* amorphous oxide with a metal composition of In:Ga:Zn = 10:1:1, In atom (with a share of the trapped electrons; neighbours O at 2.07, 2.14, 2.15 and 2.15 Å; nearest metal In at 2.95 Å; 4.33 Å from the defect) at interstitial H (charge -1; as a hydroxyl; nearest metals In at 2.4 Å, In at 2.5 Å, In at 2.7 Å, In at 2.9 Å and Ga at 3.2 Å): DFT-r2SCAN (remark: not checked against measurements; a learned potential made the glass; it may ionize in a larger cell; metals trap two of the electrons, and in HSE06 such forms are almost never as stable as charge +1; includes a lasting rearrangement of the glass; without the cell's charged background, about 0.2 eV higher per unit of positive charge; with the core hole its sign may differ) In 1s binding energy shift in the initial-state approximation, relative to the In mean in the pristine film 0.45 eV, initial-state In 1s core-level shift (CLS) from the same atom's binding energy in the pristine structure 0.48 eV
* non-crystalline In-Ga oxide of metal composition In:Ga = 1:1, In atom (bonded to 6 O; 3.75 Å from the defect) at interstitial H (charge -1; as H on metal; nearest metals Ga at 1.7 Å, In at 1.8 Å, Ga at 2.7 Å, In at 3.1 Å and Ga at 3.3 Å): DFT-r2SCAN (remark: not checked against measurements; a learned potential made the glass; usually not the lowest form at this charge; includes a lasting rearrangement of the glass; without the cell's charged background, about 0.2 eV higher per unit of positive charge; with the core hole its sign may differ) In 1s binding energy shift in the initial-state approximation, relative to the In mean in the pristine film -0.34 eV, initial-state In 1s core-level shift (CLS) from the same atom's binding energy in the pristine structure 0.06 eV
* non-crystalline In-Zn oxide of metal composition In:Zn = 5:1, In atom (bonded to 4 O and 1 H; to 5 O without the defect; 2.37 Å from the defect) at an O vacancy with one H 2.1 Å away (charge -1; as H on metal; the missing O was bonded to 3 In; the metals nearest to the vacant site are In at 1.7 Å, In at 1.8 Å, In at 2.2 Å, In at 3.6 Å and In at 3.9 Å): DFT-r2SCAN (remark: not checked against measurements; a learned potential made the glass; the structure isn't a minimum in HSE06; metals trap two of the electrons, and in HSE06 such forms are almost never as stable as charge +1; without the cell's charged background, about 0.2 eV higher per unit of positive charge; with the core hole its sign may differ) In 1s binding energy shift in the initial-state approximation, relative to the In mean in the pristine film 0.39 eV, initial-state In 1s core-level shift (CLS) from the same atom's binding energy in the pristine structure 0.13 eV
* non-crystalline In-Ga oxide of metal composition In:Ga = 3:1, In atom (bonded to 4 O; to 5 O without the defect; 2.17 Å from the defect) at an O vacancy with one H 2.3 Å away (charge -1; as H on metal; the missing O was bonded to 4 In; the metals nearest to the vacant site are Ga at 1.6 Å, In at 2.2 Å, In at 2.3 Å, In at 2.6 Å and In at 3.7 Å): DFT-r2SCAN (remark: not checked against measurements; a learned potential made the glass; it may ionize in a larger cell; metals trap two of the electrons, and in HSE06 such forms are almost never as stable as charge +1; without the cell's charged background, about 0.2 eV higher per unit of positive charge; with the core hole its sign may differ) In 1s binding energy shift in the initial-state approximation, relative to the In mean in the pristine film -0.05 eV, initial-state In 1s core-level shift (CLS) from the same atom's binding energy in the pristine structure 0.22 eV
* In2O3 with an amorphous structure, In atom (with a share of the trapped electrons; neighbours O at 2.18, 2.25, 2.25 and 2.26 Å; nearest metal In at 3.08 Å; 1.91 Å from the defect) at an O vacancy with one H 3.8 Å away (charge -1; as H on metal; the missing O was bonded to 3 In; the metals nearest to the vacant site are In at 1.8 Å, In at 1.9 Å, In at 2.2 Å, In at 3.5 Å and In at 3.5 Å): DFT-r2SCAN (remark: not checked against measurements; a learned potential made the glass; it may ionize in a larger cell; metals trap two of the electrons, and in HSE06 such forms are almost never as stable as charge +1; without the cell's charged background, about 0.2 eV higher per unit of positive charge; with the core hole its sign may differ) In 1s binding energy shift in the initial-state approximation, relative to the In mean in the pristine film 0.39 eV, initial-state In 1s core-level shift (CLS) from the same atom's binding energy in the pristine structure 0.15 eV
* non-crystalline In-Zn oxide of metal composition In:Zn = 2:1, In atom (bonded to 6 O; 3.49 Å from the defect) at interstitial H (charge -1; as H on metal; nearest metals Zn at 2.0 Å, In at 2.0 Å, Zn at 2.0 Å, Zn at 2.3 Å and Zn at 3.1 Å): DFT-r2SCAN (remark: not checked against measurements; a learned potential made the glass; it may ionize in a larger cell; usually not the lowest form at this charge; without the cell's charged background, about 0.2 eV higher per unit of positive charge; with the core hole its sign may differ) In 1s binding energy shift in the initial-state approximation, relative to the In mean in the pristine film -0.38 eV, initial-state In 1s core-level shift (CLS) from the same atom's binding energy in the pristine structure -0.03 eV
* amorphous oxide with a metal composition of In:Ga:Zn = 4:1:1, In atom (bonded to 6 O; to 5 O without the defect; 3.78 Å from the defect) at an O vacancy (charge +2; the missing O was bonded to 2 In and 1 Zn; nearest metals In at 2.3 Å, Zn at 2.4 Å, In at 2.6 Å, Zn at 2.9 Å and In at 3.1 Å): DFT-r2SCAN (remark: not checked against measurements; a learned potential made the glass; without the cell's charged background, about 0.2 eV higher per unit of positive charge; with the core hole its sign may differ) In 1s binding energy shift in the initial-state approximation, relative to the In mean in the pristine film 0.15 eV, initial-state In 1s core-level shift (CLS) from the same atom's binding energy in the pristine structure 0.04 eV
* amorphous oxide with a metal composition of In:Ga:Zn = 2:3:1, In atom (bonded to 6 O; 3.66 Å from the defect) at an O vacancy holding two H (charge +2; as one H on metal and a hydroxyl; the missing O was bonded to 1 In, 2 Ga and 1 Zn; nearest metals Ga at 1.8 Å, Ga at 2.3 Å, In at 2.4 Å, Zn at 2.8 Å and Ga at 3.4 Å): DFT-r2SCAN (remark: not checked against measurements; a learned potential made the glass; without the cell's charged background, about 0.2 eV higher per unit of positive charge; with the core hole its sign may differ) In 1s binding energy shift in the initial-state approximation, relative to the In mean in the pristine film -0.29 eV, initial-state In 1s core-level shift (CLS) from the same atom's binding energy in the pristine structure 0.08 eV
* amorphous oxide with a metal composition of In:Ga:Zn = 2:1:3, In atom (bonded to 7 O; to 6 O without the defect; 3.81 Å from the defect) at an O vacancy holding two H (charge 0; as two H on metals; the missing O was bonded to 1 Ga and 3 Zn; nearest metals Zn at 1.9 Å, Zn at 2.0 Å, Zn at 2.5 Å, Ga at 3.2 Å and Zn at 3.3 Å): DFT-r2SCAN (remark: not checked against measurements; a learned potential made the glass; with the core hole its sign may differ) In 1s binding energy shift in the initial-state approximation, relative to the In mean in the pristine film 0.38 eV, initial-state In 1s core-level shift (CLS) from the same atom's binding energy in the pristine structure 0.19 eV
* non-crystalline InGaZnO4 formed by cooling at 3 kelvin per picosecond, In atom (bonded to 5 O; 3.26 Å from the defect) at interstitial H (charge -1; as H on metal; nearest metals Zn at 1.6 Å, Ga at 1.7 Å, Zn at 3.0 Å, Ga at 3.2 Å and In at 3.3 Å): DFT-r2SCAN (remark: not checked against measurements; a learned potential made the glass; usually not the lowest form at this charge; without the cell's charged background, about 0.2 eV higher per unit of positive charge; with the core hole its sign may differ) In 1s binding energy shift in the initial-state approximation, relative to the In mean in the pristine film 0.28 eV, initial-state In 1s core-level shift (CLS) from the same atom's binding energy in the pristine structure 0.08 eV
* amorphous In-Ga-Zn oxide (In:Ga:Zn = 5:1:3), In atom (bonded to 5 O and 1 H; to 6 O without the defect; 1.84 Å from the defect) at an O vacancy holding one H (charge -1; as H on metal; the missing O was bonded to 4 In; nearest metals In at 1.7 Å, In at 1.8 Å, In at 2.2 Å, In at 2.4 Å and Zn at 3.2 Å): DFT-r2SCAN (remark: not checked against measurements; a learned potential made the glass; it may ionize in a larger cell; metals trap two of the electrons, and in HSE06 such forms are almost never as stable as charge +1; without the cell's charged background, about 0.2 eV higher per unit of positive charge; with the core hole its sign may differ) In 1s binding energy shift in the initial-state approximation, relative to the In mean in the pristine film -0.04 eV, initial-state In 1s core-level shift (CLS) from the same atom's binding energy in the pristine structure -0.28 eV
* amorphous oxide with a metal composition of In:Ga:Zn = 3:1:1, In atom (bonded to 5 O; 2.39 Å from the defect) at interstitial H (charge +1; as a hydroxyl; nearest metals In at 2.4 Å, Zn at 2.6 Å, In at 2.6 Å, In at 2.9 Å and Ga at 3.0 Å): DFT-r2SCAN (remark: not checked against measurements; a learned potential made the glass; without the cell's charged background, about 0.2 eV higher per unit of positive charge; with the core hole its sign may differ) In 1s binding energy shift in the initial-state approximation, relative to the In mean in the pristine film 0.46 eV, initial-state In 1s core-level shift (CLS) from the same atom's binding energy in the pristine structure 0.01 eV